Simulation summary

F15Hg8O4Sb3 in P-1 (gap: G0W0, wavelength: 589, thickness: 500) was studied in G0W0@r²SCAN, where its calculated band gap by G0W0 to which the spectrum is moved equals 4.09 eV.

Within r²SCAN, for the best-conducting or the mean polarisation, Bi2Ca in Cmcm is found to have an energy of the lowest plasmon for the best-conducting or the mean polarisation of 12.78 eV.

BaCd in Pm-3m was studied in DFT (r2SCAN), where its density equals 5.45 g/cm³, its energy above competing phases equals -24 meV/atom, its cohesive energy equals 1.90 eV/atom and its states at Fermi level equals 0.71 per eV per atom.

CeLi2S3 in Cmmm was studied in hybrid DFT (HSE06), where its calculated least direct gap equals 2.11 eV.

InTeTl in P-3m1 was studied in r²SCAN+rVV10, where its density equals 7.64 g/cm³, its cohesive energy equals 2.79 eV/atom and its states at Fermi level equals 0.22 per eV per atom.

Within DFT-PBEsol, NNiSr in P42/mmc is found to have a phonon-limited resistivity at 300 K of 5 μΩ cm.

Within r²SCAN+rVV10, Ca3PtO4 in Immm is found to have a volume of 13 Å³ per atom.

Within DFT-PBE, CuScTe2 in P63mc is found to have a volume of 26 Å³ per atom.

AsHf2S2 in R-3m was studied in rev-vdW-DF2, where its calculated band gap equals 0.0 eV.

Ba2HfO6Sn in Fm-3m (window: 700 1400) was studied in DFT-PBEsol, where its strongest Raman line between 700 and 1400 cm⁻¹ equals 777 cm⁻¹, its scattering efficiency of the strongest Raman line between 700 and 1400 cm⁻¹ equals 59.3 10⁻⁹ per cm and steradian, its scattering efficiency of all the Raman lines between 700 and 1400 cm⁻¹, longitudinal ones aside equals 59.3 10⁻⁹ per cm and steradian, its share of the strongest Raman line between 700 and 1400 cm⁻¹ in the spectrum's area equals 47 % and its highest vibration at Γ, without the longitudinal shift equals 777 cm⁻¹.

Within hybrid DFT (HSE06), orthorhombic AsCa3N is found to have a magnetic moment of 0.0 μB per atom.

Within r²SCAN with spin-orbit coupling, BiCuOTh in P4/nmm is found to have an inversion energy by r2SCAN (negative if inverted) of -0.37 eV.

Within r²SCAN, harmonic, Li4Ti11B6O12 in P-62m is found to have a lowest optical phonon at Γ (negative if imaginary) by r2SCAN of -57 cm⁻¹, a highest phonon at Γ without the LO shift by r2SCAN of 1052 cm⁻¹, a lowest phonon among the waves that double the cell (negative if imaginary) by r2SCAN of -95 cm⁻¹, a most imaginary phonon (negative, or 0 if there is none) by r2SCAN of -95 cm⁻¹ and a top of the phonon spectrum by r2SCAN of 1052 cm⁻¹.

BiF6NaSr in Imm2 was studied in DFT (r2SCAN), where its formation energy equals -3.2 eV per atom.

Within G0W0@HSE06, CaNiO2 in Fd-3m (start: HSE06) is found to have a band gap by G0W0 from HSE06 of 5.59 eV, a least direct gap within one spin by G0W0 from HSE06 of 5.90 eV, a splitting of the conduction edge between the spins by G0W0 from HSE06 of 0.17 eV and a splitting of the valence edge between the spins by G0W0 from HSE06 of 0.12 eV.

Within DFT (r2SCAN), Al2C2Y in P-3m1 is found to have a density of 4.34 g/cm³, an energy above competing phases of 41 meV/atom and a states at Fermi level of 0.19 per eV per atom.